Computed values

- monoclinic BaInTaO5 (C2/c): r2SCAN electrons per atom (filled shells, Ta 5d) 2.3, band centre from the valence band top (filled shells, Ta 5d) -3.34 eV, electrons per atom (filled shells, O 2p) 5.0, band centre from the valence band top (filled shells, O 2p) -1.92 eV
- tetragonal BaPdPtAl2 (P4/nmm): r2SCAN electrons per atom (filled shells, Ba 5p) 5.9, band centre from the Fermi level (filled shells, Ba 5p) -13.29 eV, electrons per atom (filled shells, Pd 4d) 9.4, band centre from the Fermi level (filled shells, Pd 4d) -3.52 eV, electrons per atom (filled shells, Pt 5d) 9.2, band centre from the Fermi level (filled shells, Pt 5d) -3.53 eV
- orthorhombic LaRh2Si (Cmcm): r2SCAN electrons per atom (filled shells, La 5d) 2.0, band centre from the Fermi level (filled shells, La 5d) -2.60 eV, electrons per atom (filled shells, La 4f) 0.2, band centre from the Fermi level (filled shells, La 4f) -1.89 eV, electrons per atom (filled shells, Rh 4d) 8.4, band centre from the Fermi level (filled shells, Rh 4d) -2.68 eV
- monoclinic Y6SnSb2Te3 (C2/m): r2SCAN+rVV10 electrons per atom (filled shells, Sb 5s) 1.5, band centre from the Fermi level (filled shells, Sb 5s) -9.93 eV, electrons per atom (filled shells, Sb 5p) 3.9, band centre from the Fermi level (filled shells, Sb 5p) -3.00 eV, electrons per atom (filled shells, Te 5s) 1.6, band centre from the Fermi level (filled shells, Te 5s) -12.61 eV